AlCl3* on Al/Ir-terminated IrAl(110) precovered with 2.9 CH2CHCH2/nm², periodic surface cell of 1.02 square nanometres
functional: rev-vdW-DF2
remark: this method missed its lab check on clean surfaces
adsorption energy E_ads (negative = bound): -2.49 eV
E_ads − E_ads(clean surface), positive if weaker: -0.41 eV

adsorbed Mo(C₆H₆)₂ on the Si-terminated tetragonal-phase MoSi₂(112) slab with a preadsorbed C₆H₆ coverage of 1.2 nm⁻², slab area 1.65 × 10⁻¹⁴ cm² per cell
functional: r²SCAN+rVV10//rev-vdW-DF2
remark: the same calculation in rev-vdW-DF2 missed its lab check on clean surfaces; an adsorbed state may be short-lived
adsorption energy E_ads (negative = bound): -1.11 eV
E_ads − E_ads(clean surface), positive if weaker: 0.01 eV

SiH4 adsorbed on Ir(211) precovered with 1.6 hfac per nm², 1.82 nm² cell, hfac: hexafluoroacetylacetonate
functional: r²SCAN+rVV10//rev-vdW-DF2
remark: the same calculation in rev-vdW-DF2 missed its lab check on clean surfaces; it may split as it lands
adsorption energy E_ads (negative = bound): -0.26 eV

OH adsorbed on hydroxylated tetragonal SrTiO3(001), SrO-ended, with 3.3 OH that bridge two Sr and 3.3 lattice OH per nm², coverage 0.83 per nm², intact
functional: rev-vdW-DF2//r²SCAN+rVV10
remark: not checked against measurements; the real surface's reconstruction is left out; the surface is metastable, as it has a lower form
adsorption energy (negative if bound): -1.67 eV

Al(CH₂CHCH₂)I₂ adsorbed on the Al-terminated Ni₂Al₃(10-11) surface
functional: r²SCAN+rVV10//rev-vdW-DF2
remark: the same calculation in rev-vdW-DF2 missed its lab check
adsorption energy E_ads (negative = bound): -3.37 eV
ΔE_f [Al(s), CH₄(g), HI(g), H₂(g) reference]: -1.63 eV

H2 adsorbed on Al/Ni-terminated NiAl(110) precovered with 7.5 I per nm², 0.94 nm² cell
functional: rev-vdW-DF2
remark: this method missed its lab check on clean surfaces
adsorption energy E_ads (negative = bound): -0.06 eV
E_ads − E_ads(clean surface), positive if weaker: -0.01 eV

Pt(111) with adsorbed CH₃C(CH₂)OH
functional: RPBE//rev-vdW-DF2
remark: the same calculation in rev-vdW-DF2 missed its lab check
adsorption energy E_ads (negative = bound): -0.38 eV
ΔE_f (vs. CH₄(g), H₂O(g), H₂(g)): 3.34 eV

AlH(CH3)2 adsorbed on Al-terminated RuAl(100) precovered with 5.6 Cl per nm², 1.07 nm² cell
functional: optB88-vdW//rev-vdW-DF2
remark: the same calculation in rev-vdW-DF2 missed its lab check on clean surfaces; the search may have missed a lower arrangement of the layer
adsorption energy E_ads (negative = bound): -2.27 eV
E_ads − E_ads(clean surface), positive if weaker: -0.30 eV

EtSH/Re(0001) (clean surface), non-dissociative adsorption, θ = 0.95 nm⁻²
functional: r²SCAN+rVV10
remark: this method missed its lab check; at best metastable, as a reacted form is lower in r2SCAN+rVV10
adsorption energy (negative if bound): -1.90 eV

SiH3(NiPr2) adsorbed on aminated monoclinic HfO2(001), with 3.8 bridging NH2 and 3.8 bridging OH per nm², coverage 0.95 per nm², intact
functional: RPBE-D3//r²SCAN+rVV10
remark: not checked against measurements; the surface is metastable, as it has a lower form
adsorption energy (negative if bound): -0.72 eV

atomic N adsorbed on GaN(10-10), with one NH2 on each top Ga and one H on each top N, coverage 1.01 per nm²
functional: HSE06-D3//r²SCAN+rVV10
remark: not checked against measurements; at best metastable, as a reacted form is lower in r2SCAN+rVV10
adsorption energy (negative if bound): -1.34 eV
E_ad referenced to 0.5 N₂: 3.56 eV

SiCl₄_ad on the CoSi(100) facet terminated by both Co and Si and already bearing CO at a surface density of 3.4 nm⁻², slab area 1.17 × 10⁻¹⁴ cm² per cell
functional: optB88-vdW//rev-vdW-DF2
remark: the same calculation in rev-vdW-DF2 missed its lab check on clean surfaces
adsorption energy E_ads (negative = bound): -0.95 eV
E_ads − E_ads(clean surface), positive if weaker: -0.23 eV

Ru(cymene)(tmm) adsorbed on Ru(0001) precovered with 3.8 NH per nm², 1.59 nm² cell, cymene: p-cymene, tmm: trimethylenemethane
functional: RPBE//rev-vdW-DF2
remark: the same calculation in rev-vdW-DF2 missed its lab check on clean surfaces
adsorption energy E_ads (negative = bound): 1.99 eV
E_ads − E_ads(clean surface), positive if weaker: 0.95 eV

Zr(NEtMe)4 adsorbed on hydroxylated bixbyite Y2O3(111), with 3.1 bridging OH per nm², coverage 0.52 per nm², intact
functional: ωB97M-V//r²SCAN+rVV10
remark: not checked against measurements
adsorption energy (negative if bound): -2.45 eV

SiH4 adsorbed on Si-terminated HfSi(210) (axes b < c < a)
functional: optB88-vdW//rev-vdW-DF2
remark: the same calculation in rev-vdW-DF2 missed its lab check
adsorption energy E_ads (negative = bound): -1.14 eV

EtSH adsorbed on bare IrO2(110), coverage 0.83 per nm², intact
functional: vdW-DF2
remark: the same calculation in r2SCAN+rVV10 missed its lab check; the thin slab distorts; at best metastable, as a reacted form is lower in r2SCAN+rVV10
adsorption energy (negative if bound): -2.14 eV